Computed values

According to r2SCAN+U, Cr1 Na1 O8 W2 (P2/c, #13) has a G-modulus of 54 GPa and an E of 138 GPa.